First-principles data

We ran r2SCAN+rVV10 on the (111) surface of AuCu3-type ThSn3 (space group Pm-3m) and found that its WF is 3.94 eV.
We ran r²SCAN on the (110) surface of Ra2Ge (space group Fm-3m) and found that its WF is 2.22 eV.
When a (10$\bar{1}$4) slab of rhombohedral Ca$_{2}$Au$_{6}$Si$_{3}$ (space group R$\bar{3}$c) is calculated with r²SCAN, the WF is 3.68 eV.
When a (001) slab of tetragonal Hf$_{4}$NbN$_{4}$ (space group I4/m) is calculated with r²SCAN, the WF is 2.87 eV.
When a (301) slab of tetragonal Pt$_{4}$Au$_{5}$ (space group I4/mmm) is calculated with r²SCAN, the WF is 5.54 eV.
When a (201) slab of orthorhombic cobalt digermanide (space group Cmce) (no spin) is calculated with r²SCAN, the WF is 4.77 eV.
We ran r²SCAN on a (301) slab of tetragonal VPt$_{8}$ (space group I4/mmm) and found that its WF is 5.46 eV.
When a (010) slab of orthorhombic PmHg$_{2}$Te (space group Cmcm) is calculated with r2SCAN+rVV10, the WF is 3.23 eV.
When a (001) slab of monoclinic Pd$_{4}$Cu$_{3}$ (space group C2/m) is calculated with r²SCAN, the WF is 4.79 eV.
When a (11$\bar{2}$0) slab of rhombohedral ScMg$_{3}$Rh$_{4}$ (space group R$\bar{3}$m) is calculated with r²SCAN, the WF is 4.18 eV.
We ran r²SCAN on a (111) slab of orthorhombic CaIrIn$_{4}$ (space group Pmma) and found that its WF is 3.75 eV.
When a (210) slab of orthorhombic Y$_{2}$Ni (space group Pnma) (no spin) is calculated with r²SCAN, the WF is 3.33 eV.